DFT results

formula  case  method  remark  lower limit of log_10[R_uptake(Ru(0001))/R_uptake(SiO2)] at 350 °C  upper bound on log10 of the uptake-rate ratio, Ru(0001) to SiO2, at 350 °C
clean Ru(0001) compared with amorphous SiO2 with an OH density of 4.1 nm⁻²  initial uptake of RuO4 after the inhibitor butyl(dimethylamino)dimethylsilane (100 Pa; a full layer wherever it stays), precursor partial pressure 10 Pa  transition-state theory on rev-vdW-DF2//r²SCAN+rVV10 (no better than guessing on published processes)  this method missed its lab check on sticking probabilities; first steps on ideal surfaces, not a film's selectivity; one patch of a glass that a learned potential made; the limits are for a further step that takes 1 s or no time; the slab has a lower form; this approach missed its lab check on selectivity; uptake on Ru(0001) may be too high; uptake on SiO2 may be too high  6.7  9.7